Calculated properties

1. unsupported (111) thin film of fluorite-structured CeO2 (Fm-3m) with 5 cation layers, with 1 NH3 taken up on each face per 51 Å² cell: one-shot HSE06 on r2SCAN+rVV10 orbitals and geometries (remark: not checked against measurements; sensitive to the arrangement of H; one-shot gaps come out too wide in this compound; the k-mesh can miss a band edge) electron affinity (mean of both faces) 1.52 eV, calculated band gap (counting any surface states) 4.40 eV
2. amorphous In-Ga-Zn oxide (In:Ga:Zn = 4:2:3), H atom (neighbours In at 1.77 Å (which has 4 O), In at 1.86 Å (4 O); nearest O at 2.50 and 2.83 Å; H at 2.21 Å) at an O vacancy holding two H (charge 0; as two H on metals; the missing O was bonded to 3 In; nearest metals In at 2.0 Å, In at 2.2 Å, In at 2.3 Å, Ga at 3.0 Å and Zn at 3.1 Å): r2SCAN meta-GGA (remark: such values missed their lab check, which had only other elements; a learned potential made the glass) quadrupole coupling C_Q of ²H 0.093 MHz, field-gradient asymmetry η 0.07
3. gaseous InH2(NHMe), name: dihydrido(methylamido)indium: binary-encounter-Bethe (BEB) theory on Hartree-Fock orbitals with an ωB97M-V threshold (remark: not checked against measurements) peak total electron-impact ionization cross section 10.3 Å², electron energy at the peak of the ionization cross section 74 eV
4. SiHCl3 adsorbed on bare α-quartz SiO2(0001), closed by siloxane bridges, coverage 0.70 per nm², intact: r2SCAN+rVV10 deformation energy of the surface 0.00 eV, deformation energy of the adsorbate 0.00 eV, interaction energy of the deformed adsorbate and surface -0.32 eV, nonlocal dispersion term of the adsorption energy -0.24 eV, zero-point energy change on adsorption 0.01 eV, highest harmonic wavenumber of the adsorbate 2299 cm-1
5. the first intermediate in the aqueous cleavage of the Si-O bond of SiF3-OSi(OH)3 (a cluster model of SiO2) by water (helped by H2SO4), 3 further explicit waters, etchant at 1 mol/L, its parts already together, associative path; at this point: adduct: ωB97M-V/SMD//B3LYP-D4 Si-O Wiberg bond order (bond to the leaving group) 0.71, intrinsic atomic orbital charge on the central Si 2.06 e, intrinsic atomic orbital charge on the leaving O -1.02 e
6. polar orthorhombic (Pca21) ZrO2 with Bi on 18.8% of the cation sites and compensating vacancies on 4.69% of the O sites, stress-free, one quasi-random Zr26Bi6O61 cell, single domain, axis 1 the long one and 3 along the polarization as counted from fluorite: DFT-LDA (remark: not checked against measurements; a more distorted form of the stress-free polar phase is lower) elastic constant C44 70 GPa, elastic constant C55 45 GPa, elastic constant C66 85 GPa
7. the gas-phase reaction V(NHMe)4 → V(NHMe)3 + NHMe: a collision-limit estimate on CCSD(T)//PBE0-D3(BJ) (remark: not checked against measurements) log10 of an upper bound on the high-pressure rate constant in s⁻¹ (200 °C) -15.8, log10 of an upper bound on the high-pressure rate constant in s⁻¹ (300 °C) -9.5, log10 of an upper bound on the high-pressure rate constant in s⁻¹ (400 °C) -5.1
8. pristine W(100), one impact of a neutral 8 eV He atom, incident along the normal, on a line that passes 0.70 Å from W at the top and 1.57 Å from W 1.5 Å below the top, slab at 0 K: r2SCAN molecular dynamics (remark: not checked against measurements; one trajectory, not a mean) kinetic energy of the reflected He 7.65 eV, share of its energy that the reflected He keeps 95.6 %, exit angle of the reflected He (from the normal) 60 degrees, scattering angle of the reflected He (from its incident direction) 120 degrees
9. Ru solute atom at the Σ3 (112) symmetric tilt grain boundary about [1-10] in fcc Rh, substituting for Rh 1.4 Å from the boundary plane, one solute atom per 0.71 nm²: r2SCAN meta-GGA (remark: this method missed its lab check) segregation energy from a substitutional site in bulk Rh (negative if bound) -0.02 eV
10. beta-Si3N4, vacancy-hydrogen pair (V_N–H_i), charge +1, spin 1/2, on the N site with 3 Si at a mean 1.73 Å, about Cs symmetry, nucleus: N with 3 Si at 1.71 to 1.75 Å, 1.71 Å from the atom with the most spin, mean of 2 alike: HSE06 hybrid DFT (remark: this charge is never the stable one) isotropic ¹⁴N hyperfine coupling a 11.4 MHz, axial ¹⁴N hyperfine coupling b (A∥ = a + 2b) 2.07 MHz, quadrupole coupling eQVzz/h of ¹⁴N -2.29 MHz, field-gradient asymmetry η 0.17, net spin on the atom (in its Voronoi cell) 0.041 electrons, net s spin on the atom (in its PAW sphere) 0.004 electrons
11. InGaZnO4 (amorphous, quench rate = 270 K/ps), O atom (bonded to 2 In, 1 Ga and 1 Zn; 3.04 Å from the defect) at interstitial H (charge -1; as a hydroxyl; nearest metals Zn at 2.4 Å, Ga at 2.4 Å, Ga at 2.5 Å, In at 2.7 Å and Zn at 2.7 Å): r2SCAN meta-GGA (remark: not checked against measurements; a learned potential made the glass; the structure isn't a minimum in HSE06; it may ionize in a larger cell; metals trap two of the electrons, and in HSE06 such forms are almost never as stable as charge +1; without the cell's charged background, about 0.2 eV higher per unit of positive charge; with the core hole its sign may differ) initial-state O 1s binding-energy shift (relative to its element's mean in the defect-free film) -0.27 eV, initial-state O 1s binding-energy shift (relative to the same atom without the defect) -0.03 eV
12. fluorinated wurtzite ZnO(10-10), with 11.9 F per nm², band of the antisymmetric Zn-F stretch of F bonded to two Zn (mixed with the antisymmetric Zn-O stretch of O bonded to four Zn; the lower in wavenumber of 2 such; 4 modes per cell), 1.3 nm² cell: r2SCAN+rVV10 (remark: such values missed their lab check in r2SCAN+rVV10; less sure, as it couples to atoms that were held) harmonic wavenumber of the band's lowest mode 327 cm-1, harmonic wavenumber of the band's highest mode 345 cm-1
13. aqueous reaction HF + [SiF3(OB(OH)3)]⁻ → SiF4 + [B(OH)4]⁻, undissociated molecules at 1 mol/L in pure water, no explicit solvent: ωB97M-V/C-PCM//B3LYP-D4 (remark: ωB97M-V favors borates' fluorination far too much, to judge by measurements; continuum solvation is poor at so high a charge) Gibbs energy of reaction at 25 °C 27.5 kJ/mol
14. Ca and Ta co-doped wurtzite GaN (33.3% and 16.7% of cation sites, respectively), stress-free, one quasi-random Ga24Ca16Ta8N48 cell, single domain: GGA-PBEsol (remark: not checked against measurements) elastic constant C11 153 GPa, elastic constant C12 82 GPa, elastic constant C13 68 GPa, elastic constant C33 97 GPa, elastic constant C44 43 GPa
15. surface decomposition of Ru(CH2CHCHCH2)* to Ru* + CH2CHCHCH2* over Ru(0001): RPBE//rev-vdW-DF2 activation barrier from the adsorbed reactant 0.73 eV
16. MgPd2 [Pnma, No. 62], r2SCAN structure, axes b < a < c: HSE06 hybrid DFT mean Fermi velocity 10.3 ×10⁵ m/s